First-principles data

Compound & Case & Method & Remark & Thermodynamically stable charge state for all Fermi levels in the Si$_{0.75}$Ge$_{0.25}$ gap [e] \\
\hline
a Ge dangling bond (backed by three Si) with added H near the interface of SiO2 on relaxed Si0.75Ge0.25(001) & 0.6 Å into the Si0.75Ge0.25 from interface 2 & HISS & one site in one model; shallow levels aren't counted; a lower structure may be missing & 0.00 \\